Calculated properties

HSE06 run on orthorhombic intermetallic MgScCu (No. 63) finished: D(E) averaged from about 0.2 eV below to about 0.2 eV above EF = 0.487 states/eV per atom
PBEsol run on cubic rubidium calcium zinc fluoride Rb₂CaZnF₆ (No. 225) finished: static dielectric constant = 9.1
MS1 run on monoclinic Ag₂Al₂TeSe₃ (No. 6) finished: V/N = 26.6 Å3/atom
r2SCAN run on monoclinic Ga₄In₂N₄SbP (No. 8) finished: calculated Eg = 0.00 eV
HSE06 run on WAlO4 (C2/m), +1% biaxial strain in the (010) plane, other dimensions held finished: calculated Eg = 2.31 eV
HSE06 run on Ba4SrAu2S7O (Cm), +3% biaxial strain in the (100) plane, other dimensions held finished: calculated Eg = 1.19 eV
r2SCAN run on rhombohedral Ga₈P₇As (No. 160) finished: ρ = 4.291 g/cm^3, mean nearest-neighbour (NN) spacing = 2.364 angstrom, cell length a = 3.873 angstrom, c lattice constant = 75.91 angstrom, mean distance d_avg of the 4 nearest atoms from the Ga site = 2.372 angstrom
r2SCAN run on Ba5SSe4 (Immm), +2.4% uniaxial strain along [010] finished: E_strain = 4.971 meV atom⁻¹, axial stress under uniaxial loading (tensile positive) = 1.759 GPa
r2SCAN+D3(BJ) run on trigonal nickel sulfide NiS₂ (No. 164) finished: lowest q = 0 optical phonon frequency ν_opt (minus sign if imaginary) = 252.5 1/cm
PBEsol run on LiInRuH6 (P312) finished: calculated direct band gap = 1.904 eV
PBEsol run on orthorhombic intermetallic V₃Cr₄W₅ (No. 44) finished: D(E) averaged from about 0.4 eV below to about 0.4 eV above EF = 0.568 states/eV per atom, shear modulus (VRH average) = 118.5 GPa, Young's modulus (Voigt–Reuss–Hill average) = 310.7 GPa, max. Γ phonon freq. (computed cell) = 309.8 1/cm, enthalpy of mixing ΔH_mix from the Fm-3m end members VW₃ and VCr₃ = 48.47 meV atom⁻¹, Poisson's ratio (Voigt–Reuss–Hill average) = 0.311
HSE06 run on Ru3Zn2Si (Cmmm) finished: calculated Eg = 0.00 eV
WC run on cubic intermetallic Ba₂SrCa (No. 216) (remark: doubtful) finished: average Fermi velocity = 1.884 10⁵ m/s
PBEsol+SOC run on tetragonal PrSF (No. 129) finished: maximum local spin moment = 1.861 Bohr magnetons, largest single-atom μ_orb (magnitude) = 1.639 Bohr magnetons
r2SCAN run on monoclinic lanthanum yttrium selenide LaY₃Se₈ (No. 8) (remark: doubtful: the cell and its end members may not have kept one structure) finished: enthalpy of mixing ΔH_mix from the C2/m end members LaSe₂ and YSe₂ = 8.934 meV atom⁻¹
r2SCAN run on tetragonal strontium silver silicide SrAgSi₃ (No. 107) finished: B0 = 78 GPa